First-principles data

a-SiO2 with a surface OH coverage of 4.1 per nm², reaction MoOF4 → MoOF3* + F* at a full inhibitor layer of (dimethylamino)trimethylsilane (bound by SiMe3(NMe2) + H* → SiC3H9* + C2H7N; 2.8 per nm²), less one molecule per cell,, 1.45 nm² of surface per supercell / r2SCAN+rVV10 (remark: an unconfirmed saddle; one patch of a glass that a learned potential made; the slab has a lower form) / Mo–O distance between the reacting atoms in the transition state 2.15 angstrom / F–Si distance between the reacting atoms in the transition state 1.93 angstrom / Mo–F distance between the reacting atoms in the transition state 2.04 angstrom / O–Si distance between the reacting atoms in the transition state 1.77 angstrom
NH2/NH-terminated amorphous Si3N4 (4.3 NH2/nm², 4.3 NH/nm²), reaction [C2F3O2]* + MoO2Cl2 → Cl* + [C2F3O2]MoO2Cl at a full inhibitor layer of CF3COOH (bound by CF3COOH + NH2* → C2O2F3* + NH3; 3.4 per nm²), less one molecule per cell,, 1.16 nm² of surface per supercell / r2SCAN+rVV10 (remark: one patch of a glass that a learned potential made; the slab has a lower form) / Mo–O distance between the reacting atoms in the transition state 2.38 angstrom / Cl–Si distance between the reacting atoms in the transition state 2.43 angstrom / Mo–Cl distance between the reacting atoms in the transition state 2.57 angstrom / O–Si distance between the reacting atoms in the transition state 1.97 angstrom
amorphous Al2O3 with 7.2 OH per nm², reaction [C4H7O2]* + MoCl5 → Cl* + [C4H7O2]MoCl4* at a full inhibitor layer of butanoic acid (bound by nPrCOOH + OH* → C4H7O2* + H2O; 4.5 per nm²), less one molecule per cell,, 1.11 nm² cell / r2SCAN+rVV10 (remark: an unconfirmed saddle; one patch of a glass that a learned potential made; the reference layer relaxed to a lower form; the slab has a lower form) / Mo–O distance between the reacting atoms in the transition state 2.22 angstrom / Cl–Al distance between the reacting atoms in the transition state 2.29 angstrom / Mo–Cl distance between the reacting atoms in the transition state 3.56 angstrom